First-principles data

clean NiSi(010) (Pnma setting, b the shortest axis), Br atom (bonded to H, and to Ni of the surface) of intact adsorbed HBr, adsorbate coverage of 0.89 per nm²
functional: r2SCAN+rVV10
remark: the thin slab distorts; the surface is metastable, as it has a lower form; at best metastable, as a reacted form is lower
bond length Br-H: 1.43 Å
bond length Br-Ni (to the surface): 2.58 Å
height above the adsorbate-free surface's top heavy atom: 2.6 Å